First-principles data

We ran r2SCAN+rVV10 on the band of the O-H stretch of weakly hydrogen-bonded OH bonded to Hf and Si (mixed with the O-H stretch of hydrogen-bonded OH bonded to Si; one mode per cell) at the reacting site after the step O-HfCl3* + HCOOH → O-HfCl2(O2CH)* + HCl (earlier: HfCl4 binds at O-H and loses Cl as HCl) on α-cristobalite SiO2(101) slab bearing 4.9 single silanols (≡Si-OH) per square nanometer of surface (1.6 nm² per periodic cell) (remark: such values missed their lab check in r2SCAN+rVV10; the product may have lower forms; rough for a hydrogen-bonded group) and found that its anharmonicity-corrected wavenumber (Morse model) is 3406 1/cm.